Simulation summary

Crystal	Space group	System	Theory	Remark	Result
BaPbO2	P4/mmm	on the lattice of BaCaO2	MACE-MPA-0 (machine-learned potential)	-	incompressibility 113 GPa
FePtNiSi3	Pmm2	-	optB88-vdW	doubtful: it includes the strain energy of another functional's geometry	enthalpy of formation -0.2 eV/atom
beta-Y2NCl3	-	+1.2% uniaxial strain along [010]	PET-OMAD-S (machine-learned potential)	-	E_strain 0.852 meV per atom; σ (uniaxial, tension positive) 1.013 GPa
Co4NiCu	P-6	-	r²SCAN	-	volume 11 Å³ per atom